Computed values

[r2SCAN+rVV10] Hg3Cd8CrTe12 in P1, (100) face: surface energy σ = 0.45 J m⁻²
[r2SCAN+rVV10] L12 NbZn3, (311) face: surface energy σ = 2.41 J m⁻²
[r2SCAN meta-GGA] TmLuOs in Pnma, (210) face: surface energy σ = 1.34 J m⁻²
[r2SCAN meta-GGA] Ba6Pd in Pnma, (210) face: surface energy σ = 0.31 J m⁻²
[r2SCAN meta-GGA] TaBeB in P6_3/mmc, (11-24) face: surface energy σ = 3.69 J m⁻²
[r2SCAN meta-GGA] Ba4Nb2O9 in P63/m, (10-10) surface: surface energy σ = 0.84 J m⁻²
[r2SCAN meta-GGA] BaNi2Al3 in P6/mmm, (10-10) face, without spin polarization: surface energy σ = 0.90 J m⁻²
[r2SCAN meta-GGA] Cs2PtC2 in P-3m1, (11-20) face: surface energy σ = 0.33 J m⁻²
[r2SCAN meta-GGA] B2 MgPd, (110) face: surface energy σ = 1.19 J m⁻²
[r2SCAN meta-GGA] Sr8Fe3N8 in C2/m, (201) surface: surface energy σ = 0.75 J m⁻²
[r2SCAN meta-GGA] ZrZnGa2 in P4/mmm, (100) surface: surface energy σ = 1.46 J m⁻²
[r2SCAN meta-GGA] Zn3N2 in Ia-3, (100) face: surface energy σ = 1.19 J m⁻²
[r2SCAN meta-GGA] CuAlSnSe4 in I-4, (102) face (remark: may be polar): surface energy σ = 0.54 J m⁻²
[r2SCAN+rVV10] AgCdGaTe3 in I-42d, (110) face: surface energy σ = 0.38 J m⁻²
[r2SCAN meta-GGA] ZrPtAl in P-62m, (11-20) face: surface energy σ = 1.93 J m⁻²
[r2SCAN meta-GGA] SrCa3Pt in Cmmm, (130) face: surface energy σ = 0.50 J m⁻²
[r2SCAN meta-GGA] Fe4Ni5Zn in Pmmm, (110) face: surface energy σ = 2.11 J m⁻²
[r2SCAN meta-GGA] Zr3SiN2 in P63/mmc, (10-12) surface: surface energy σ = 1.71 J m⁻²
[r2SCAN meta-GGA] Sr2Ni9Ga in Cmmm, (130) face: surface energy σ = 1.48 J m⁻²
[r2SCAN+rVV10] CsGaP in C2/m, (20-3) face: surface energy σ = 0.17 J m⁻²
[r2SCAN+rVV10] Rb3Pd4F12 in Im-3m, (100) face: surface energy σ = 0.50 J m⁻²
[r2SCAN meta-GGA] Y2Pt3Cu in R-3m, (10-14) surface: surface energy σ = 1.55 J m⁻²
[r2SCAN+rVV10] orthorhombic perovskite LaScO3, (100) face: surface energy σ = 1.46 J m⁻²
[r2SCAN+rVV10] ordered HgTe0.75Se0.25 in Pmn2_1, (210) face: surface energy σ = 0.22 J m⁻²
[GGA-PBEsol] orthorhombic Cu3Ge, (100) face: surface energy σ = 1.17 J m⁻²
[r2SCAN meta-GGA] TbLu in P-6m2, (20-21) face: surface energy σ = 1.10 J m⁻²
[r2SCAN meta-GGA] LaAgF4 in P-6, (10-11) face: surface energy σ = 0.65 J m⁻²
[r2SCAN meta-GGA] Be15CdSn16P32 in P-4, (211) face (remark: may be polar): surface energy σ = 1.03 J m⁻²
[r2SCAN meta-GGA] Hf3TaRu4 in P4/mmm, (103) surface: surface energy σ = 2.51 J m⁻²
[r2SCAN meta-GGA] Cr5Al2C3 in R-3m, (01-12) surface: surface energy σ = 1.80 J m⁻²
[r2SCAN meta-GGA] NaAlSi3O8 in P-1, (1-11) face: surface energy σ = 1.39 J m⁻²
[r2SCAN meta-GGA] CoSc8Al7F48 in R-3, (011) face: surface energy σ = 0.78 J m⁻²